Calculated properties

With hybrid DFT (HSE06), we obtain for ScMoO3 (Pnma) a calculated energy gap of 2.49 eV. With DFT (r2SCAN), we obtain for La6Th2O8Te5 (I4/mmm) a net magnetization of 0.00 μB per atom. With HSE06, as a correction to r²SCAN+rVV10, we obtain for the (001) facet of VAuO₄ (P2₁/m) an ionisation energy calculated with HSE06 of 9.44 eV and a HSE06 electron affinity of the most stable surface of 7.09 eV. With DFT (r2SCAN), we obtain for the (10-17) surface of InGaTe2 (R3m) (remark: may be polar) a surface energy per unit area of 0.34 J/m2. With DFT (r2SCAN), we obtain for Bi₂Ba₂O₅ (Pnma) a heat of formation of -2.09 eV/atom. With r²SCAN+rVV10, we obtain for NbZrSr₂Rb₄O₇N (Pc) a volumetric mass density of 5.05 g/cm^3, an energy relative to competing phases of 45 meV/atom and a cohesive energy of 5.25 eV/atom. Calculations on the (110) facet of Cu₃La₃Sb₄ (I-43d) with DFT (r2SCAN) yield a surface energy per unit area of 1.05 J/m2. Calculations on Mg5Mn2O8 (Immm) with r²SCAN+U yield a volume per atom of 10.1 Å^3/atom. Calculations on CuBSeS (Pna21) with DFT (r2SCAN) yield a heat of formation of -0.30 eV/atom. Calculations on ZnCdCa₃As₂S₂ (R3m) with hybrid DFT (HSE06) yield a calculated energy gap of 1.60 eV. Calculations on CoFe₄P₄ (Cm) with DFT (r2SCAN) yield a volumetric mass density of 5.92 g/cm^3, an energy relative to competing phases of 130 meV/atom, a cohesive energy of 4.42 eV/atom and a Fermi-level density of states of 0.54 per eV per atom. With hybrid DFT (HSE06), we obtain for Sr3ZnTe4 (P-421c) a heat of formation of -1.47 eV/atom. Calculations on InMo₂Ti (P4/nmm) with DFT (r2SCAN) yield a volumetric mass density of 8.24 g/cm^3, an energy relative to competing phases of 115 meV/atom, a cohesive energy of 4.66 eV/atom and a Fermi-level density of states of 0.64 per eV per atom. With DFT (r2SCAN), we obtain for In₁₃Cd₂Ag₃Ni₆ (P3m1) a G-modulus of 37 GPa and a modulus of elasticity of 97 GPa. With r²SCAN+rVV10, we obtain for Ti₂LaRaO₆ (Pm-3m) a net magnetization of 0.00 μB per atom. With DFT (r2SCAN), we obtain for ZrHf₃Lu₂C₃N₃ (Pmma) a calculated energy gap of 0.00 eV. With r²SCAN+rVV10, we obtain for Hf₂Sc₃N₅ (I4/mmm) a net magnetization of 0.00 μB per atom. With HSEsol, we obtain for CaCs₂Cl₄ (I4/mmm) a volume per atom of 34.6 Å^3/atom. Calculations on MnHfSi (P-62m) with DFT (r2SCAN) yield a heat of formation of -0.72 eV/atom. Calculations on BiAu₂Th₅ (I4/mcm) with r²SCAN+rVV10 yield a G-modulus of 14 GPa and a modulus of elasticity of 40 GPa. Calculations on Sn2TaF9 (P213) with r²SCAN+rVV10 yield a heat of formation of -2.98 eV/atom. Calculations on HgIn2(P2S6)2 (P2) with r²SCAN+rVV10 yield a volume per atom of 22.6 Å^3/atom. With r²SCAN+rVV10, we obtain for MgPdAl6V8O32 (R3) a G-modulus of 43 GPa and a modulus of elasticity of 104 GPa. Calculations on ordered Sr₀.₂Ca₀.₈O (I4/m) with hybrid DFT (HSE06) yield a calculated minimum direct band gap of 5.23 eV. Calculations on the (111) surface of TaAs2 (C2/m) with DFT (r2SCAN) yield a surface energy per unit area of 1.38 J/m2. Calculations on ordered MgTe₀.₂₅Se₀.₇₅ (P-6m2) with DFT (r2SCAN) yield a G-modulus of 32 GPa and a modulus of elasticity of 82 GPa. Calculations on CuLaO₃ (R-3c) with hybrid DFT (HSE06) yield a largest local moment of 0.99 μB and a magnetisation μ0M of 0.00 T. Calculations on Nb₂TiS₆ (P-3m1) with r²SCAN+rVV10 yield a K0 of 48 GPa. With r²SCAN+rVV10, we obtain for ordered Cu₃Te₁.₅S₀.₅ (P222) a volumetric mass density of 7.18 g/cm^3, a cohesive energy of 3.58 eV/atom and a Fermi-level density of states of 0.368 per eV per atom. Calculations on NiAs-type MgSe (P63/mmc) with HSE06 with spin-orbit coupling yield a HSE06 direct–fundamental gap difference including SOC of 0.09 eV and a SOC-induced band gap narrowing (HSE06) of 0.15 eV. Calculations on the (118) surface of TbY2Ni6B6C3 (I4/mmm) (no spin) with DFT (r2SCAN) yield a surface energy per unit area of 1.82 J/m2. Calculations on Nb₃Cs₂F₉ (C2/m) with r²SCAN+rVV10 yield a volume per atom of 18.7 Å^3/atom.